Calculated properties

MoPt2-type WPt2
functional: DFT-PBEsol
remark: not checked against measurements
e-ph coupling constant: 0.423
transport electron-phonon coupling constant λ_tr along a: 0.533
transport e-ph coupling strength in the b direction, λ_tr,b: 0.415
transport EPC constant λ_tr (c axis): 0.451
ω_log: 15.4 meV

Nb5B6 in Cmmm, with the a axis shorter than b
functional: DFT-PBEsol
remark: not checked against measurements
e-ph coupling constant: 0.301
transport electron-phonon coupling constant λ_tr along a: 0.297
transport e-ph coupling strength in the b direction, λ_tr,b: 0.310
transport EPC constant λ_tr (c axis): 0.310
ω_log: 36.4 meV

monoclinic CoGe in C2/m
functional: DFT-PBEsol
remark: not checked against measurements
e-ph coupling constant: 0.291
transport electron–phonon coupling strength λ_tr^xx, x along a: 0.288
yy transport coupling constant λ_tr, with y parallel to b: 0.247
λ_tr,zz: 0.345
ω_log: 17.4 meV